Calculated properties

When Sr₂BiAlO₆ in P2₁/c is calculated with DFT-r2SCAN, the magnetization M is 0.0 μB/atom.
We ran r2SCAN+rVV10 on Tl₄TiS₄ in P2₁/m and found that its magnetization M is 0.0 μB/atom.
We ran DFT-PBEsol on La₃SbTe₃ in P2₁3 and found that its magnetization M is 0.0 μB/atom.
When Ti₂W in I4/mmm is calculated with DFT-r2SCAN, the magnetization M is 0.4 μB/atom.